An O atom (bonded to 3 Ga; 3.17 Å from the defect) at an O vacancy with two H 3.9 and 4.1 Å away (charge 0; as two H on metals; the missing O was bonded to 3 Ga; the metals nearest to the vacant site are Ga at 2.1 Å, Ga at 2.1 Å, Ga at 2.8 Å, Ga at 2.9 Å and Ga at 2.9 Å) in amorphous In-Ga-O with In:Ga = 1:5 was studied in HSE06 on r²SCAN geometries (remark: such values missed their lab check; a learned potential made the glass; includes a lasting rearrangement of the glass), where its oxygen-17 quadrupolar coupling C_Q equals 6.57 MHz. Within HSE06 ΔSCF on r²SCAN+rVV10 geometries, a C atom (in C3H9Si; bonded to 3 H and Si; one of 3 alike) of reacted SiMe3Cl (split into C3H9Si (on O) and Cl (on Al)) on bare (1-102) surface of α-Al2O3 (coverage 0.82 per nm²) (remark: not checked against measurements; other products may be lower) is found to have a C 1s binding energy shift relative to C bonded to 3 H and one Si in gas-phase SiMe3Cl of -0.61 eV. Within HSE06//r²SCAN+rVV10, diamond(111), with one H on each top C atom, after replacing 1.1 H per nm² by Cl (0.88 nm² cell) (remark: r2SCAN+rVV10 missed its lab check on level shifts) is found to have a shift of the vacuum level from the unmodified surface, relative to the potential deep in the slab of 0.48 eV. an O vacancy near the interface of amorphous Y2O3 on amorphous SiO2 (4.3 Å into the amorphous Y2O3 from interface 1, at a site bonded to 3 Y) was studied in DFT (r2SCAN) (remark: one site in one model; a lower structure may be missing; the same calculation in HSE06 missed its lab check), where its U_eff (q = +1) equals 0.67 eV. interstitial H near the interface of SiO2 on relaxed Si0.75Ge0.25(001) (8.6 Å into the Si0.75Ge0.25 from interface 1, bonded to 2 Si at charge +1, bonded to 1 Si at charge -1) was studied in hybrid DFT (HSE06) (remark: one site in one model; a metastable level; its depth differs with its charge; this method missed its lab check), where its 0/-1 trap level above the Si0.75Ge0.25 valence band edge equals 0.28 eV, its (0/-1) charge transition level below the CBM of Si0.75Ge0.25 equals 0.73 eV, its trap energy ET − EV for the 0/-1 transition, with respect to the a-SiO2 valence band equals 4.45 eV and its trap depth below the conduction band of amorphous SiO2, 0/-1 transition equals 3.03 eV. Within DD-RSH-CAM, Be on In's site in InAl3P4 [P-43m] (an ordered alloy) is found to have a minimum Be–P interatomic distance in charge state -1 of 2.23 Å and a distance of the Be atom from the lattice site, charge -1 of 0.01 Å. Within r²SCAN+rVV10, an anatase TiO2 supercell of 16 formula units with 1 La and 1 P substituting for Ti (lowest arrangement found, stress-free, space group P1, the ideal anatase cell's axes a ≤ b) (remark: not checked against measurements; includes local shifts around the defects) is found to have an average polar shift of Ti in the a direction of 0.000 Å, an average polar displacement of Ti along b of 0.003 Å and a mean polar displacement Δ_Ti along c of 0.005 Å. the Si(CH3)4 + HBr → SiBr(CH3)3 + CH4 TS (protolysis, gas phase) (singlet path) was studied in ωB97X-D3(BJ), where its absolute frequency of the imaginary mode equals 199 cm-1, its silicon–hydrogen interatomic distance for the additional bond joining the reactants equals 1.86 Å, its Mayer bond order for the additional inter-reactant Si-H bond equals 0.18 and its Hirshfeld partial charge summed over the first reactant's atoms equals 0.41 e. CH2CHCHC(ads) → CHCHCHC(ads) + H(ads) on NiSi(010) (Ni/Si termination, b < a < c) was studied in harmonic transition-state theory on r²SCAN+rVV10//rev-vdW-DF2 (remark: the same calculation in rev-vdW-DF2 missed its lab check on barriers; the surface itself rearranges), where its common logarithm of the rate constant of the back reaction in s⁻¹ per site, at 300 °C and unit coverages equals 4.4. the second intermediate in the aqueous oxidation of the Si-H bond of Si(SiH3)2(OH)-H (a cluster model of silicon) by peracetic acid with HF (3 further explicit waters, etchant at 1 mol/L, its parts already together, multistep oxidation; at this point: adduct) was studied in ωB97M-V/SMD//B3LYP-D4, where its bond order (Wiberg) of the Si–H linkage to the departing fragment equals 0.93, its IAO partial charge of the central Si equals 0.61 e and its IAO atomic charge on the departing H atom equals -0.12 e. Within PBEsol at r²SCAN's lattice, P on N's site next to interstitial N in wurtzite GaN [P63mc] (charge 0, Cs symmetry, local vibrational mode: the 3rd highest of 4, shared by the defect's N and P, in a phonon gap) (remark: its lab check passed, but had no case like this) is found to have a harmonic vibrational wavenumber of 380 cm-1. An O atom (bonded to 1 In, 1 Ga and 2 Zn at 1.90 to 2.29 Å) in a-In–Ga–Zn–O with cation ratio In:Ga:Zn = 2:1:1 (defect-free, quenched sample 8) was studied in LAK on r²SCAN geometries (remark: such values missed their lab check; a learned potential made the glass), where its oxygen-17 quadrupolar coupling C_Q equals 3.70 MHz. Within LAK on r²SCAN geometries, an O atom (bonded to 2 Ga and 1 Zn; 3.92 Å from the defect) at interstitial H (charge -1; as H on metal; nearest metals Zn at 1.7 Å, Zn at 1.7 Å, Ga at 2.5 Å, Ga at 3.1 Å and Ga at 3.3 Å) in amorphous Ga-Zn-O with Ga:Zn = 2:1 (remark: such values missed their lab check; a learned potential made the glass; usually not the lowest form at this charge; includes a lasting rearrangement of the glass) is found to have an oxygen-17 quadrupolar coupling C_Q of 5.17 MHz. a vacancy on the Si site near the SiO2-on-4H-SiC(1-100) interface (1.9 Å into the 4H-SiC from interface 1, at a site bonded to 4 C) was studied in TASK (remark: one site in one model; the defect moves or rebonds away from this site; its rebonding leaves an atom further out short of a bond; the same calculation in HSE06 missed its lab check), where its (+2/+1) charge transition level above the VBM of 4H-SiC equals 0.80 eV. polar orthorhombic (Pca21) Hf0.5Zr0.5O2 with Ce on 12.5% of the cation sites (clamped to the polar phase's (111) plane at +2% biaxial strain, in its own lowest orientation, one quasi-random Hf14Zr14Ce4O64 cell) was studied in r²SCAN+rVV10, where its average effective coordination number of O equals 3.3 and its average length of bonds to O equals 2.163 Å. A recoiling Ga atom in GaP [F-43m] (bonded to 4 P, 144-atom cell at 0 K, kicked about 3° off [-1-1-1], 68° from pointing at a bonded neighbour, on a line that passes 2.1 Å from the P atom 4.0 Å ahead, one trajectory after a recoil of 9.95 eV) was studied in RPBE on r²SCAN geometries (remark: not checked against measurements), where its stored defect energy after relaxation equals 5.65 eV. An O atom (bonded to 1 In, 1 Ga and 2 Zn at 1.93 to 2.30 Å) in a-In–Ga–Zn–O with cation ratio In:Ga:Zn = 2:1:3 (defect-free, quenched sample 5) was studied in r²SCAN with semicore states (remark: such values missed their lab check; a learned potential made the glass), where its oxygen-17 quadrupolar coupling C_Q equals -1.96 MHz. The etch step (*O)3SiF + HCl(g) → (*O)2SiClF + *OH (HCl breaking the Si-O back bond) on α-cristobalite SiO2(101) with 4.9 NH2 per nm² (1.63 nm² cell) was studied in transition-state theory on HSE06-D3(BJ)//r²SCAN+rVV10 with a ωB97M-V cluster correction (remark: r2SCAN+rVV10 missed its lab check on barriers; a proton is already shared or passed in the adsorbed state; the surface is metastable, as it has a lower form), where its log10 of the elementary-step rate constant in s⁻¹ from the adsorbed state at T = 25 °C equals -16.3, its log10 of the elementary-step rate constant in s⁻¹ from the adsorbed state at T = 250 °C equals -3.8 and its log10 of the elementary-step rate constant in s⁻¹ from the adsorbed state at T = 600 °C equals 2.9. SiHCl3 adsorbed on bare rutile-phase TiO2(110) (coverage 0.87 per nm², reacted: split into SiHCl2 (on O and Ti) and Cl (on Ti), 1 Si-Cl bond opened) was studied in RPBE-D3//r²SCAN+rVV10 (remark: not checked against measurements; depends on the slab's thickness; other products may be lower), where its ΔE_ads, reactive, from the gas phase (exothermic < 0) equals -1.72 eV. Within ωB97M-V/SMD//B3LYP-D4, Si-H scission by F⁻(aq) (SiGe model cluster: SiH(GeH3)(OH)-H) (3 further explicit waters, etchant at 1 mol/L, associative path) (remark: this method missed its lab check; the change with temperature is unreliable; rough, as its top isn't a saddle) is found to have an overall free-energy barrier ΔG‡ (80 °C, largest climb from the reactants or any earlier minimum) of 93.5 kJ/mol and a log10(k_Eyring/s⁻¹) per bond at 80 °C with 1 mol/L etchant of -1.0. near-interfacial oxygen vacancy in the SiO2/Si(001) system (1.1 Å into the amorphous SiO2 from interface 1) was studied in hybrid DFT (HSE06) (remark: one site in one model; shallow levels aren't counted), where its stable defect charge state q from VBM to CBM of Si equals 0.00 e. Within r²SCAN on r²SCAN+rVV10 geometries, the reaction Sn-O + HF → Sn-F + H-O of one molecule with one Sn-O bond in ZnSnO3 glass (at one 2.05 Å bond picked for a low transition state, with the attacked Sn bonded to 6 O, and the leaving O to 3 Sn at angles of 109° and 144° to the bond) (remark: not checked against measurements; a learned potential made the glass; the search is unsure in glasses with a metal; the energy may include a settling of the glass) is found to have a reactant complex energy with respect to the isolated molecule and the empty glass of -0.14 eV. a bilayer of H-MoSeTe (Te-Mo-Se from the bottom) on H-MoSeTe (Se-Mo-Te from the bottom) in AbA BcB stacking (sites lettered from the bottom, anions in capitals) was studied in HSE06-D3(BJ) on r²SCAN+rVV10 geometries (remark: not checked against measurements), where its out-of-plane potential difference (top minus bottom, in vacuum) equals -29.4 mV. a Mg monomer on Cu(110) was studied in RPBE (remark: the same calculation in r2SCAN+rVV10 missed its lab check on barriers), where its hopping diffusion barrier E_hop along the lowest-barrier direction equals 0.126 eV, its Ed (hopping, second easiest direction) equals 0.724 eV and its energy barrier for the exchange mechanism with a surface atom equals 0.205 eV.